Simulation summary

r2SCAN meta-GGA gives Mo substituting for Cu at the (101)[010] symmetric tilt grain boundary in θ-CuAl2 (most stable site, one solute atom per 0.92 nm²) (remark: a lower structure of the clean boundary exists) a d_min(Mo-Al) at the Mo solute of 2.51 Å, a d_min(Mo-Cu) at the Mo solute of 3.00 Å, a Bader charge of solute Mo of -2.08 e and a Voronoi cell volume of the Mo solute of 15.2 Å^3.

r2SCAN meta-GGA predicts that Mo substituting for Rh at the Σ3 (111)[1-10] symmetric tilt grain boundary in CsCl-type RhAl (most stable site, one solute atom per 0.61 nm²) has a d_min(Mo-Al) at the Mo solute of 2.72 Å, a d_min(Mo-Rh) at the Mo solute of 3.13 Å, an on-site moment of the Mo solute by Hirshfeld population analysis of 0.00 Bohr magnetons and a Voronoi cell volume of the Mo solute of 16.4 Å^3.